r2SCAN+rVV10 run on SiH2Cl2 adsorbate on a bare β-Si3N4(10-10) slab, coverage 0.76 per nm², intact (remark: at best metastable, as a reacted form is lower in r2SCAN+rVV10) finished: shortest bond from adsorbate Cl to surface Si = 2.26 Å, largest change in Si-Cl bond length on adsorption = 0.233 Å, largest change in Si-H bond length on adsorption = -0.012 Å
rev-vdW-DF2 run on atomic Cl adsorbed on Si-terminated tetragonal WSi2(112) precovered with 6.4 Br per nm², 1.24 nm² cell (remark: the surface itself rearranges; the layer rearranges into a higher form than its reference, and a lower one may exist; the layer has a lower arrangement that the search missed) finished: shortest bond from adsorbate Cl to surface Si = 2.06 Å